According to HSE06 ΔSCF on r2SCAN+rVV10 geometries, a surface O atom (bonded to Si, and to Si of the adsorbate; 0.4 Å below the adsorbate-free surface's top heavy atom) beside the adsorbed product of the step O-SiPh(OMe)2* + H2O → O-SiPh(OH)(OMe)* + MeOH (earlier: SiPh(OMe)3 binds at O-H and loses OMe as MeOH) on low-cristobalite SiO2 (101) facet terminated by single silanols at 4.9/nm² (coverage 0.61 per nm²) (remark: its lab check passed, but had no case like this; the product may have lower forms) has an O 1s core ionization energy (relative to the vacuum level of the surface with no adsorbate, calibrated using one experimental peak) of 537.75 eV and an O 1s relative binding energy (substrate line set to zero) of -0.20 eV.